Simulation summary

Task: estimate the PET-OMat-S (machine-learned potential) result for tetragonal ZrCo2SiGe (I4mm).
Answer: atomic volume 14.1 Å3/atom

Task: estimate the SevenNet-0 (machine-learned potential) result for tetragonal MnAc2O4 (I4/mmm).
Answer: atomic volume 15.5 Å3/atom

Task: estimate the GW (G₀W₀@r²SCAN) result for trigonal LaScAl2O6 (P-3m1).
Answer: calculated min. direct gap 5.612 eV and median optical transition energy 11.34 eV

Q: What does WC give for tetragonal LaCuF4 (P4/mmm)?
A: The atomic volume is 14.2 Å3/atom.

Q: What does DFT (r2SCAN) give for cubic CmPd3 (Pm-3m) (uniaxially strained by +3% along [110])?
A: The density of states within about 0.4 eV of the Fermi energy is 0.416 states/eV per atom, the maximum atom-resolved spin moment is 6.761 Bohr magnetons, the ΔE vs. the undeformed cell is 6.662 meV atom⁻¹ and the uniaxial stress (tension positive) is 3.789 GPa.

Task: estimate the DFT (r2SCAN) result for triclinic Cu2InAlS2Se2 (P1) (at p = 4.5 GPa).
Answer: harmonic average of the effective mass of holes over crystal directions 0.488 mₑ

Q: What does DD-r²SCANH give for BaSiSb2O8 (C2/m)?
A: The calculated energy gap is 5.17 eV.

Q: What does PET-OMAD-S (machine-learned potential) give for cubic double perovskite Ba2YNbO6 (+0.8% biaxial strain parallel to (001))?
A: The lowest ω_opt(Γ) (< 0 if imaginary) is -89.47 cm⁻¹.